DFT results

compound	space group	case	theory	result	measured
Li₃LuBi₂S₆	P3̄m1, no. 164	-	r2SCAN+D4	net spin moment 0.00 μ_B/atom	-
SrPd₂Cd₂	P4/nmm, no. 129	-	r²SCAN	atomic volume 22.9 Å^3/atom	-
TiRh	P4/mmm, no. 123	-	GGA-PBE	ΔHf -0.74 eV/atom	TiRh (phase not stated): formation enthalpy -143 kJ/mol (calorimetry at 1400 K, high-temperature mixing calorimetry)
zinc-blende gallium monoarsenide	-	-	PBEsol, quasi-harmonic to first order	mean linear thermal expansivity at 300 K calculated with the PBEsol functional 6.3 10⁻⁶/K; linear thermal expansivity α averaged from 300 K to 1000 K using the PBEsol functional 6.8 10⁻⁶/K; PBEsol Grüneisen parameter γ at 300 K 0.76; PBEsol thermal pressure coefficient at 300 K 1.29 MPa/K	linear thermal expansion coefficient 5.9 10⁻⁶/K (zincblende, 300 K), Grüneisen parameter 0.75 (high-temperature value, thermal expansion)
RbBrF₂	C2/m, no. 12	-	r2SCAN+rVV10	ΔHf -1.90 eV/atom	-
LiTc₂B₂	P4/mbm, no. 127	-	r²SCAN	net spin moment 0.00 μ_B/atom	-
Li₂CuSi₂	I4₁/amd, no. 141	wavelength: 633, thickness: 10	r2SCAN, from the optical spectrum	ωp,intra 5.11 eV	-
CuHfTaS₅	P2₁/m, no. 11	-	r2SCAN+rVV10	vertical energy spacing from the valence band edge to the next band below 0.27 eV; minimum energy separation to the next conduction band for states near the CBM 0.06 eV; minimum VB1–VB2 splitting over states near the VBM 0.14 eV; lightest in-plane hole effective mass 0.50 m_0; hole mass anisotropy ratio m*_max/m*_min in the layer plane 3.3	-